Calculated properties

Compound	Symmetry	System	Functional	Result
ordered Cd0.5Zn0.5Te	#160	+2.25% shear strain between [1-100] and [11-20]	bond-order (force field)	energy relative to the unstrained cell 0.768 meV/atom; shear stress 0.376 GPa
InAl2N3	Cc	-2.25% biaxial strain in the (001) plane	SevenNet-l3i5 (machine-learned potential)	energy relative to the unstrained cell 14.01 meV/atom; mean in-plane stress, positive in tension -8.480 GPa
MnCo4Ni3	#115	+1.5% biaxial strain in the (100) plane	PET-OMat-S (machine-learned potential)	energy relative to the unstrained cell 3.190 meV/atom; mean in-plane stress, positive in tension 2.956 GPa
tetragonal perovskite SrZrO3	-	+1.2% biaxial strain in the (001) plane	CHGNet 0.3.0+D3(BJ) (machine-learned potential)	energy relative to the unstrained cell 2.949 meV/atom; mean in-plane stress, positive in tension 2.753 GPa
orthorhombic tridymite (SiO2)	#20	-1.2% biaxial strain in the (001) plane	Tersoff (force field)	energy relative to the unstrained cell 1.986 meV/atom; mean in-plane stress, positive in tension -1.693 GPa
NaSn2As2	R-3m	+1% biaxial strain in the (0001) plane	PET-OMat-S (machine-learned potential)	energy relative to the unstrained cell 1.699 meV/atom; mean in-plane stress, positive in tension 1.010 GPa
FeCo4	#139	+1% uniaxial strain along [100]	MEAM (force field)	energy relative to the unstrained cell 0.926 meV/atom; uniaxial stress, positive in tension 2.510 GPa
TiO2	#227	-1.2% biaxial strain in the (001) plane	MACE-MPA-0 (machine-learned potential)	energy relative to the unstrained cell 0.919 meV/atom; mean in-plane stress, positive in tension -0.471 GPa